Computed values

BaZn2Bi2 in P-3m1
functional: vdW-DF-C09
frequency of the lowest Γ-point optical mode (negative values denote imaginary frequencies): 31.64 cm^-1

NbW₄Mo₅ in No. 123
functional: PBEsol
frequency of the lowest Γ-point optical mode (negative values denote imaginary frequencies): 56.85 cm^-1

C₂H₈FN₄O₄P in No. 9, at 4.5 GPa
functional: PET-MAD-S 1.6+D3(BJ) (machine-learned potential)
frequency of the lowest Γ-point optical mode (negative values denote imaginary frequencies): 34.99 cm^-1

AgCu2PTe4 in I-42m
functional: N12
frequency of the lowest Γ-point optical mode (negative values denote imaginary frequencies): 30.38 cm^-1

C₄HClN₂S₂ in No. 14, at 0.5 GPa
functional: PET-OMat-S+D3(BJ) (machine-learned potential)
frequency of the lowest Γ-point optical mode (negative values denote imaginary frequencies): 28.51 cm^-1

Ag₂SnP₂ in No. 164
functional: PET-MAD-S 1.6 (machine-learned potential)
frequency of the lowest Γ-point optical mode (negative values denote imaginary frequencies): 78.72 cm^-1

Mg₇S₃Te₄ in No. 160
functional: SevenNet-0 (machine-learned potential)
frequency of the lowest Γ-point optical mode (negative values denote imaginary frequencies): 24.55 cm^-1

Mg₄S₂SeTe in No. 156
functional: PBEsol
frequency of the lowest Γ-point optical mode (negative values denote imaginary frequencies): 34.77 cm^-1
average electronic part of the relative permittivity: 4.775
direction-averaged n(0): 2.185

Ti₃Nb₂Cr₂ in No. 12
functional: MACE-MPA-0 (machine-learned potential)
frequency of the lowest Γ-point optical mode (negative values denote imaginary frequencies): 90.60 cm^-1

V₂NiRh in No. 63
functional: MACE-MPA-0 (machine-learned potential)
frequency of the lowest Γ-point optical mode (negative values denote imaginary frequencies): -64.12 cm^-1

ZnHg4SeTe4 in Imm2
functional: Stillinger-Weber (force field)
frequency of the lowest Γ-point optical mode (negative values denote imaginary frequencies): 29.75 cm^-1

Ta₂IrCo₃Ni₂ in No. 65
functional: HSE06
frequency of the lowest Γ-point optical mode (negative values denote imaginary frequencies): 125.2 cm^-1

Y₄Au₂ZnGa in No. 166
functional: PBEsol
frequency of the lowest Γ-point optical mode (negative values denote imaginary frequencies): 38.73 cm^-1

Ga2InP2As in Pmm2
functional: PET-MAD-S 1.6 (machine-learned potential)
frequency of the lowest Γ-point optical mode (negative values denote imaginary frequencies): 49.08 cm^-1

Ta₅Ti₃ in No. 229, on the lattice of Ta5W3
functional: r2SCAN
frequency of the lowest Γ-point optical mode (negative values denote imaginary frequencies): -36.41 cm^-1

Y₂HgAl in No. 123
functional: PET-OMat-S (machine-learned potential)
frequency of the lowest Γ-point optical mode (negative values denote imaginary frequencies): 78.61 cm^-1

Fe₅Pt₄Co in No. 47
functional: MACE-MPA-0 (machine-learned potential)
frequency of the lowest Γ-point optical mode (negative values denote imaginary frequencies): 42.18 cm^-1

Mn₅Ni in No. 47
functional: SevenNet-l3i5 (machine-learned potential)
frequency of the lowest Γ-point optical mode (negative values denote imaginary frequencies): -62.32 cm^-1

Hf4AlC2As in P-6m2
functional: MACE-MPA-0 (machine-learned potential)
frequency of the lowest Γ-point optical mode (negative values denote imaginary frequencies): 58.01 cm^-1

CsRbPtCl₄Br₂ in No. 119
functional: r2SCAN
frequency of the lowest Γ-point optical mode (negative values denote imaginary frequencies): 38.43 cm^-1

CuPtNiGa in P4/nmm
functional: MACE-MPA-0 (machine-learned potential)
frequency of the lowest Γ-point optical mode (negative values denote imaginary frequencies): 74.67 cm^-1

Co₃Ga₂ in No. 123
functional: MACE-MPA-0 (machine-learned potential)
frequency of the lowest Γ-point optical mode (negative values denote imaginary frequencies): 78.80 cm^-1

Ru₂Co₃Si₁₀ in No. 166
functional: PET-OMat-S (machine-learned potential)
frequency of the lowest Γ-point optical mode (negative values denote imaginary frequencies): 64.53 cm^-1

MnFe₅In₄ in No. 123
functional: PET-OMat-S (machine-learned potential)
frequency of the lowest Γ-point optical mode (negative values denote imaginary frequencies): 50.75 cm^-1

Mg5BeSSe5 in R3
functional: PET-MAD-S 1.6 (machine-learned potential)
frequency of the lowest Γ-point optical mode (negative values denote imaginary frequencies): 64.61 cm^-1

Re₂IrNi₃Ga₂ in No. 115
functional: SevenNet-l3i5 (machine-learned potential)
remark: doubtful: it relaxed to a cell whose proportions differ from the given one's by over 8%
frequency of the lowest Γ-point optical mode (negative values denote imaginary frequencies): 60.22 cm^-1

MnFeIr₂Co₂Ga₂ in No. 115
functional: PET-OMat-S (machine-learned potential)
frequency of the lowest Γ-point optical mode (negative values denote imaginary frequencies): 81.24 cm^-1

YLuSn in P4/nmm
functional: PET-OMAD-S (machine-learned potential)
frequency of the lowest Γ-point optical mode (negative values denote imaginary frequencies): 64.99 cm^-1

Fe₆BSi₂ in No. 189
functional: PBEsol
frequency of the lowest Γ-point optical mode (negative values denote imaginary frequencies): 114.2 cm^-1

CoNiS₃ in No. 148
functional: PBEsol
frequency of the lowest Γ-point optical mode (negative values denote imaginary frequencies): 170.8 cm^-1

AlPSnS in No. 156
functional: PET-OMAD-S+D3(BJ) (machine-learned potential)
frequency of the lowest Γ-point optical mode (negative values denote imaginary frequencies): 64.86 cm^-1

V₂Fe in No. 164
functional: PET-OMat-S (machine-learned potential)
frequency of the lowest Γ-point optical mode (negative values denote imaginary frequencies): 228.3 cm^-1